Ge3Si [P3m1], +2.4% biaxial strain in the (0001) plane; GFN1-xTB (tight binding) (remark: without LO-TO splitting); highest zone-center phonon 306 cm-1